At the MACE-MPA-0 (machine-learned potential) level, neutral interstitial B in Nb₃CN₂ in P6̄m2 (24-atom cell, from the pure elements) shows a formation energy of -0.33 eV. At the GGA-PBE level, GaSe in P6₃/mmc shows a lattice constant a of 3.827 Å, a lattice constant c of 6.756 Å, a density of 5.764 g/cm³, a mean distance to the nearest neighbour of 2.781 Å and a shortest distance between two atoms of 2.781 Å. In experiments on GaSe (hexagonal, P63/mmc), the density is 5.03 g/cm³. At the GGA-PBE level, MoN in P6₃/mmc shows a density of states within about 0.4 eV of the Fermi level of 0.421 states/eV per atom. At the r²SCAN+D3(BJ) level, a substitutional Bi impurity at the Se site in ordered MoSe₀.₅Te₁.₅ in P3m1 (1 in 4) shows a substitution energy of 1.94 eV. At the PBE0@PBE level, the (0001) α-quartz SiO₂ surface (7.3 Å film) shows a computed band gap of 6.31 eV. In experiments on bulk SiO2 (quartz, P3121), the band gap is 9.0 eV (approximate). According to GGA-PBE, a (001)-cut slab of SrS (about 12 Å thick, with Pb for the outermost Sr) has a computed band gap of 1.46 eV. At the GGA-PBEsol level, NiPdSi₂ in Pmn2₁ (remark: without LO-TO splitting) shows a highest zone-center phonon frequency of 435 cm-1. According to GGA-PBE, MnCoAl₂ in P4/mmm has a net magnetic moment of 0.37 μB/atom. At the r²SCAN level, a neutral Al vacancy in AlIr in R-3m (32-atom cell) shows a density of states within about 0.4 eV of the Fermi level of 0.489 states/eV per atom. According to PET-MAD-S 1.6 (machine-learned potential), the (112̄0) TiTaNbC₃ surface in P3m1 (6.2 Å film) has a surface energy of 3.62 J/m2. At the GGA-PBEsol level, ordered Al₀.₅In₀.₅N in P4̄m2 shows an elastic Debye temperature of 535.8 K. At the PBE+D3(BJ) level, ordered As₂SSeBr₁.₅Cl₀.₅ in Pm shows a volume of 24.1 Å³/atom.